Calculated properties

## MgLa2TiO6 (R-3)
PBEsol results
static dielectric constant ε0: 57
measured: La(Mg0.5Ti0.5)O3 (alloy, P21/c): static permittivity 29 (ceramic, at microwave frequency)

## B2 ScZn (Pm-3m)
HISS results
computed energy band gap: 0.0 eV

## rock-salt BaO (Fm-3m), +4.5% shear strain between [001] and [110]
PBEsol results
E_strain: 4.470 meV atom⁻¹
τ_shear: 1.543 GPa

## In4GeO8 (C2/m)
r2SCAN+rVV10 results
mean atomic volume: 13 Å3/atom

## InAl2NP2 (P3m1)
PBE0 results
computed energy band gap: 1.5 eV

## rubidium silver oxide RbAgO2 (Pmmm)
vdW-DF-C09 results
remark: without LO-TO splitting
highest optical phonon frequency at Γ: 555 cm-1

## BaMn2Bi2 intermetallic (P-3m1)
r2SCAN results
remark: not the ground state; without LO-TO splitting
highest optical phonon frequency at Γ: 164 cm-1

## titanium tantalum silicide TiTa3Si2 (Fmm2)
PBEsol results
remark: without LO-TO splitting
highest optical phonon frequency at Γ: 444 cm-1

## Ag4Si (I-42m)
PBEsol results
ρ0λ within the basal plane: 40.09 10⁻¹⁶ Ω m²
ρλ product along [001]: 33.70 10⁻¹⁶ Ω m²
Poisson's ratio (Hill): 0.373

## BeGeN2 (I-42d)
PBEsol results
C13: 139.5 GPa
C33: 343.1 GPa
C44: 196.0 GPa
Poisson's ratio (Hill): 0.210
polycrystalline longitudinal sound velocity: 8.939 km/s
transverse acoustic velocity vT in polycrystalline form: 5.416 km/s

## cadmium tin antimonide CdSnSb2 (I-42d), ε_biax = +2.4% in the (100) plane
PBEsol results
remark: doubtful: differences from other cells or methods may come from unequal k-meshes, smearings or other settings; without LO-TO splitting
highest optical phonon frequency at Γ: 173 cm-1

## Hf2CrIn intermetallic (Cmmm)
r2SCAN+rVV10 results
density of states within about 0.4 eV of the Fermi energy: 0.618 states/eV per atom

## IrIn6 intermetallic (P4/mmm), under biaxial strain of -3% in the (001) plane, other dimensions fixed
HSE06 results
computed energy band gap: 0.0 eV

## BeZn4SeTe4 (Imm2), +1.5% biaxial strain in the (100) plane
HSEsol results
computed lowest direct bandgap: 2.095 eV

## Ti3Mo3Ge2Si (P-62m)
PBEsol results
lowest q = 0 optical phonon frequency ν_opt (minus sign if imaginary): 128.6 cm-1

## MoCo2 (Immm)
PBEsol results
bulk modulus B: 271 GPa

## gold aluminum sulfide AuAlS2 (I-42d)
PBEsol results
formation energy: -0.6 eV per atom

## InGa3AsBi3 (Amm2), ε_biax = +1% in the (001) plane
HSE06 results
mean atomic volume: 31 Å3/atom

## LaAsO4 (I41/amd)
HSE06 results
computed energy band gap: 6.0 eV

## FeNi3Al4 intermetallic (P4/mmm)
PET-OMAD-S (machine-learned potential) results
lowest q = 0 optical phonon frequency ν_opt (minus sign if imaginary): 121.4 cm-1

## InGa5P5Sb (P3m1), +1.2% biaxial strain in the (0001) plane
SevenNet-0 (machine-learned potential) results
remark: without LO-TO splitting
highest optical phonon frequency at Γ: 336 cm-1

## vanadium zinc aluminum carbide V4ZnAlC2 (P-6m2), in the unit cell of V4AuAlC2
r2SCAN results
intrinsic resistivity at 300 K: 52 uOhm cm

## LuMoO4Cl (P-1)
HSE06 results
formation energy: -2.5 eV per atom

## PtZnAg2 intermetallic (P4mm)
PBEsol+SOC results
computed energy band gap: 0.0 eV

## In3AlP3Sb (R3m)
PET-OMAD-S (machine-learned potential) results
remark: doubtful
average lattice thermal conductivity at 300 K: 15.57 W/(m·K)
lattice contribution to the thermal conductivity normal to the c axis at 300 K: 14.46 W/(m·K)
c-axis κ_lat at 300 K: 17.80 W/(m·K)
directionally averaged lattice thermal conductivity at 300 K without isotope scattering: 15.68 W/(m·K)

## MgZnGe (F-43m)
PBEsol results
mean atomic volume: 18 Å3/atom

## ordered Mo0.5W0.5Se2 (P-6m2)
r2SCAN+D3(BJ) results
mean atomic volume: 20 Å3/atom

## nickel silicide NiSi2 (Fm-3m)
optB88-vdW results
lowest q = 0 optical phonon frequency ν_opt (minus sign if imaginary): 283.9 cm-1

## HfSn2SiO8 (Cmm2)
LDA results
effective mass of electrons: 0.32 m₀

## Ti3Mg5 intermetallic (Pmmm)
SCAN results
density of states within about 0.2 eV of the Fermi energy: 0.673 states/eV per atom
spin polarization near EF: 4.83 %
maximum site-projected spin moment: 1.075 Bohr magnetons

## Pt4S3O (I-42m)
HSE06 results
computed energy band gap: 1.4 eV

## yttrium aluminum indium bromide Y2AlInBr8 (P-1)
evGW@r2SCAN results
computed energy band gap: 4.0 eV